At the HSE06 level, a (010)-oriented monoclinic MnNaRb2O4 surface [P2_1/m] (8.9 Å film) shows an average nearest-neighbor distance ⟨d_NN⟩ of 2.034 angstrom, a film thickness measured between the outermost atomic centers of 8.283 angstrom and a shortest interatomic contact of 1.654 angstrom.

According to r2SCAN, a (110)-oriented cubic InPtZr surface [F-43m] (4.5 Å film) has an average nearest-neighbor distance ⟨d_NN⟩ of 2.660 angstrom, a film thickness measured between the outermost atomic centers of 2.885 angstrom and a shortest interatomic contact of 2.544 angstrom.

At the HSE06 level, a (100)-oriented tetragonal MoAl2O6 surface [P4_2/mnm] (6.7 Å film) shows an average nearest-neighbor distance ⟨d_NN⟩ of 1.813 angstrom, a film thickness measured between the outermost atomic centers of 6.411 angstrom and a shortest interatomic contact of 1.739 angstrom.

According to r2SCAN, a (110)-oriented cubic InZnPd2 surface [Fm-3m] (6.7 Å film) has an average nearest-neighbor distance ⟨d_NN⟩ of 2.668 angstrom, a film thickness measured between the outermost atomic centers of 4.927 angstrom and a shortest interatomic contact of 2.610 angstrom.

According to r2SCAN, a (101)-oriented tetragonal Cu4Pd5V surface [P4/mmm] (11.8 Å film) has an average nearest-neighbor distance ⟨d_NN⟩ of 2.564 angstrom, a film thickness measured between the outermost atomic centers of 10.93 angstrom and a shortest interatomic contact of 2.521 angstrom.

According to r2SCAN, a (001)-oriented tetragonal Ti4CSb2 surface [I4/mmm] (14.0 Å film) has an average nearest-neighbor distance ⟨d_NN⟩ of 2.298 angstrom, a film thickness measured between the outermost atomic centers of 11.52 angstrom and a shortest interatomic contact of 2.006 angstrom.

At the r2SCAN level, a (11-20)-oriented rhombohedral ZnRh2Ba2 surface [R-3m] (4.4 Å film) shows an average nearest-neighbor distance ⟨d_NN⟩ of 2.565 angstrom, a film thickness measured between the outermost atomic centers of 2.898 angstrom and a shortest interatomic contact of 2.472 angstrom.

At the r2SCAN level, the (100) surface of Ti5MoCu2 [I4/mmm] (4.4 Å film) shows an average nearest-neighbor distance ⟨d_NN⟩ of 2.517 angstrom, a film thickness measured between the outermost atomic centers of 2.345 angstrom and a shortest interatomic contact of 2.470 angstrom.

According to r2SCAN+rVV10, a nanosheet of trigonal SnSiTe3 [P-31m] (2 layers) has an average nearest-neighbor distance ⟨d_NN⟩ of 2.584 angstrom, a thickness t measured between outermost atomic centres of 11.12 angstrom and a mean interlayer d-spacing of 7.185 angstrom.

According to r2SCAN, the (101) surface of Ti2MoGe2 [P4/mbm] (12.3 Å film) has an average nearest-neighbor distance ⟨d_NN⟩ of 2.530 angstrom, a film thickness measured between the outermost atomic centers of 11.93 angstrom and a shortest interatomic contact of 2.462 angstrom.

According to r2SCAN, the (11-20) surface of LaAg2Zn [R-3m] (11.4 Å film) has an average nearest-neighbor distance ⟨d_NN⟩ of 2.822 angstrom, a film thickness measured between the outermost atomic centers of 9.203 angstrom and a shortest interatomic contact of 2.704 angstrom.

According to r2SCAN, a (110)-oriented cubic AlPtMnTi surface [F-43m] (4.2 Å film) (remark: doubtful) has an average nearest-neighbor distance ⟨d_NN⟩ of 2.568 angstrom, a film thickness measured between the outermost atomic centers of 2.504 angstrom and a shortest interatomic contact of 2.562 angstrom.

According to PBEsol, a (001)-oriented tetragonal Pt2Fe surface [I4/mmm] (17.0 Å film) has an average nearest-neighbor distance ⟨d_NN⟩ of 2.607 angstrom, a film thickness measured between the outermost atomic centers of 14.78 angstrom and a shortest interatomic contact of 2.583 angstrom.

At the PBEsol level, a (110)-oriented monoclinic PdPt4Fe5 surface [P2/m] (4.6 Å film) shows an average nearest-neighbor distance ⟨d_NN⟩ of 2.493 angstrom, a film thickness measured between the outermost atomic centers of 3.171 angstrom and a shortest interatomic contact of 2.446 angstrom.

At the r2SCAN level, a (11-20)-oriented rhombohedral Cu3NiCo surface [R3m] (6.2 Å film) shows an average nearest-neighbor distance ⟨d_NN⟩ of 2.407 angstrom, a film thickness measured between the outermost atomic centers of 4.931 angstrom and a shortest interatomic contact of 2.327 angstrom.

According to r2SCAN, a (100)-oriented monoclinic AlCuAg surface [P2_1/m] (8.2 Å film) has an average nearest-neighbor distance ⟨d_NN⟩ of 2.602 angstrom, a film thickness measured between the outermost atomic centers of 6.884 angstrom and a shortest interatomic contact of 2.585 angstrom.

At the PBEsol level, a (110)-oriented tetragonal ULaAs2 surface [P4/mmm] (5.9 Å film) shows an average nearest-neighbor distance ⟨d_NN⟩ of 2.877 angstrom, a film thickness measured between the outermost atomic centers of 3.221 angstrom and a shortest interatomic contact of 2.808 angstrom.

According to r2SCAN, the (100) surface of Sc4FeCo3 [I4/mmm] (6.5 Å film) has an average nearest-neighbor distance ⟨d_NN⟩ of 2.643 angstrom, a film thickness measured between the outermost atomic centers of 4.666 angstrom and a shortest interatomic contact of 2.579 angstrom.

According to r2SCAN, a (101)-oriented tetragonal Pt2Ti2Mg surface [P4/mbm] (9.6 Å film) has an average nearest-neighbor distance ⟨d_NN⟩ of 2.567 angstrom, a film thickness measured between the outermost atomic centers of 9.305 angstrom and a shortest interatomic contact of 2.444 angstrom.

At the HSE06+D3 level, a nanosheet of rhombohedral SnCu2Br6 [R-3] (3 layers) shows an average nearest-neighbor distance ⟨d_NN⟩ of 2.410 angstrom, a thickness t measured between outermost atomic centres of 16.16 angstrom and a mean interlayer d-spacing of 6.517 angstrom.

At the r2SCAN level, a (100)-oriented tetragonal Bi2CoLa4 surface [I4/mmm] (5.0 Å film) shows an average nearest-neighbor distance ⟨d_NN⟩ of 2.860 angstrom, a film thickness measured between the outermost atomic centers of 2.869 angstrom and a shortest interatomic contact of 2.518 angstrom.

At the r2SCAN level, the (10-10) surface of Al2GaB3N6 [P31m] (8.6 Å film) shows an average nearest-neighbor distance ⟨d_NN⟩ of 1.594 angstrom, a film thickness measured between the outermost atomic centers of 7.520 angstrom and a shortest interatomic contact of 1.435 angstrom.

According to r2SCAN, a (10-10)-oriented trigonal CoScCs2Br6 surface [P-3m1] (19.7 Å film) has an average nearest-neighbor distance ⟨d_NN⟩ of 2.869 angstrom, a film thickness measured between the outermost atomic centers of 17.66 angstrom and a shortest interatomic contact of 2.605 angstrom.

According to PBEsol, a (110)-oriented tetragonal Pd5Fe3 surface [P4/mmm] (5.7 Å film) has an average nearest-neighbor distance ⟨d_NN⟩ of 2.549 angstrom, a film thickness measured between the outermost atomic centers of 3.883 angstrom and a shortest interatomic contact of 2.506 angstrom.